Computed values

Q: What does r²SCAN give for Na₃LiNp₂S₆ [C2/m]?
A: The separation of the two highest valence bands in the VBM spin channel is 0.00 eV.

Task: estimate the r2SCAN+U result for Na4FeSbO6 [C2].
Answer: separation of the two highest valence bands in the VBM spin channel 0.03 eV

Q: What does r²SCAN give for Fe₂CrSe₄ [Cm]?
A: The separation of the two highest valence bands in the VBM spin channel is 0.06 eV.

Task: estimate the r2SCAN+rVV10 result for GdHoH2I4 [P-6m2].
Answer: separation of the two highest valence bands in the VBM spin channel 0.21 eV

Q: What does r2SCAN+rVV10 give for HgOsBr6 [C2/c]?
A: The separation of the two highest valence bands in the VBM spin channel is 0.00 eV.

Task: estimate the r2SCAN+rVV10 result for Yb(O2)F2 [C2/m].
Answer: separation of the two highest valence bands in the VBM spin channel 0.61 eV

Task: estimate the r²SCAN result for Sr₂HgNpO₆ [C2/m].
Answer: separation of the two highest valence bands in the VBM spin channel 0.07 eV

Task: estimate the r²SCAN result for Cu₅Zn₄Te₃O₁₈ [C2/c].
Answer: separation of the two highest valence bands in the VBM spin channel 0.26 eV